First-principles data

tetragonal CsRbInGaO4 (I-4) (under an applied pressure of 6 GPa) was studied in DD-r²SCANH+SOC, where its calculated minimum vertical band gap equals 5.648 eV. orthorhombic B5N3PAs (Imm2) ((100)-plane biaxial strain: +4.5%, cell clamped out of plane) was studied in LDA (remark: doubtful: the gap is so narrow that the bands may be crossed or inverted), where its calculated minimum vertical band gap equals 0.258 eV. monoclinic BaSrAg2S2Se (Cm) (under an applied pressure of 2 GPa) was studied in HSE06, where its calculated minimum vertical band gap equals 2.000 eV. Within HSE06, SrGa2Se2Te2 (Cccm) (on the lattice of BaGa2Se2Te2) is found to have a calculated minimum vertical band gap of 1.988 eV. Within LDA, rhombohedral Pb3SnS4 (R-3m) ((0001)-plane biaxial strain: +2.4%, cell clamped out of plane) (remark: doubtful: the gap is so narrow that the bands may be crossed or inverted) is found to have a calculated minimum vertical band gap of 0.214 eV. trigonal Y2CN2O2 (P-3m1) ((0001) plane strained biaxially by -1.5%) was studied in DD-RSH-CAM, where its calculated minimum vertical band gap equals 6.288 eV. beta-BeO ((110) plane strained biaxially by +2%) was studied in evGW@r²SCAN, where its calculated minimum vertical band gap equals 10.69 eV. As measured, unstrained BeO (P63mc) has a band gap of 10.4 eV. trigonal MgZn5Te6 (P3m1) ((10-10) plane strained biaxially by -0.8%) was studied in GW (G0W0@PBEsol), where its calculated minimum vertical band gap equals 2.225 eV.